Calculated properties

| Compound | Symmetry | Theory | Electronic density of states near the Fermi level (within about 0.4 eV) [states/eV per atom] |
|---|---|---|---|
| HfTiGe₂Si₂ | #22 | PBE+SOC | 0.355 |